SrZn2GaSi (#107), uniaxial strain ∥ [100]: +0.8% by r2SCAN+D4 -> mean atomic volume 19 Å³/atom
GaGeSi6 (#146) by hybrid DFT (HSE06) -> density of states N(E) averaged over approximately EF ± 0.2 eV 0.154 states/eV per atom
2H-silicon carbide by SOGGA11-X -> theoretical lowest direct bandgap 7.050 eV; vs lab value: SiC (cubic, F-43m): smallest direct gap 6.0 eV (300 K)
Ta3NbC2 (#6) by DFT-PBEsol -> polycrystalline longitudinal sound velocity 5.814 km/s, vt (polycrystal) 3.251 km/s, Debye temperature from elastic constants 450.7 K
BaAu3 (#166) by DFT (r2SCAN) (remark: doubtful) -> average Fermi velocity 7.840 10⁵ m/s
La2Co2AlSi (#99) by N12 -> density of states N(E) averaged over approximately EF ± 0.2 eV 0.705 states/eV per atom
HfCuSi2 (P4/nmm), +2.4% biaxial strain in the (001) plane, other dimensions held by DFT (LDA) -> density of states N(E) averaged over approximately EF ± 0.2 eV 0.416 states/eV per atom
BaTaNO2 (#99) by r2SCAN+D3(BJ)-ATM -> maximum zone-centre phonon frequency ω_max of the modelled cell 926.5 1/cm
YInSe2 (#166) by DFT (r2SCAN) -> me* 0.70 m0
In5Sb3Se3 (#25) by DFT (r2SCAN) -> minimum optical phonon frequency ω_min at the Γ point (imaginary modes negative) 26.91 1/cm
NiTaO4 (#22), at the lattice parameters of FeTaO4 by PET-OMat-S (machine-learned potential) -> maximum zone-centre phonon frequency ω_max of the modelled cell 857.4 1/cm
HfGeSe4 (#88), uniaxial strain ∥ [100]: +2.4% by hybrid DFT (HSE06) -> density of states N(E) averaged over approximately EF ± 0.4 eV 0.135 states/eV per atom, strain energy 4.762 meV atom⁻¹, tension-positive uniaxial stress 2.815 GPa